We ran HSE on an atomically thin sheet of Pb<sub>2</sub>NBr and found that its computed band gap is 1.54 eV.